DFT results

germanium silicon titanium bismuth oxide glass (Ge0.64Si0.21Ti0.09Bi0.06O1.97) | r2SCAN with HSE06's shift (remark: a learned potential made the glass) | theoretical Tauc gap 5.05 eV | refractive index at 633 nm 1.658
amorphous Zr-Nb-Al-O (cation ratio Zr:Nb:Al = 58:26:16) | r2SCAN+rVV10 (remark: a learned potential made the glass) | density 4.988 g/cm³ | Young's modulus 121 GPa | mean coordination of the cations 6.05 | mean bond length 2.057 Å | formation energy -3.36 eV/atom
Se-Ge-Sn-Sb glass (18 at.% Ge, 13 at.% Sn and 6 at.% Sb, balance Se) | r2SCAN with HSE06's shift (remark: a learned potential made the glass) | refractive index at 1550 nm 2.844
HZO glass (Hf:Zr = 56:44) | r2SCAN+rVV10 (remark: a learned potential made the glass) | density 7.721 g/cm³ | Young's modulus 149 GPa | mean coordination of the cations 6.51 | mean bond length 2.118 Å | formation energy -3.70 eV/atom
silicon zirconium tantalum oxide glass (Si0.39Zr0.31Ta0.3O2.15) | r2SCAN with HSE06's shift (remark: a learned potential made the glass) | theoretical Tauc gap 5.08 eV | refractive index at 633 nm 1.868
ZrYHfON glass (25.4 at.% Zr, 7.9 at.% Y, 6.3 at.% Hf, 30.2 at.% O and 30.2 at.% N) | r2SCAN with HSE06's shift (remark: a learned potential made the glass) | theoretical Tauc gap 3.10 eV | refractive index at 633 nm 2.527
amorphous Zr69Al18Ta13 oxide | r2SCAN+rVV10 (remark: a learned potential made the glass) | density 5.618 g/cm³ | Young's modulus 134 GPa | mean coordination of the cations 6.16 | mean bond length 2.077 Å | formation energy -3.50 eV/atom
Se-Ge-Si-Te glass (31 at.% Ge, 28 at.% Si and 8 at.% Te, balance Se) | r2SCAN with HSE06's shift (remark: a learned potential made the glass; this method failed a lab check: Tauc gap, between like materials) | theoretical Tauc gap 0.956 eV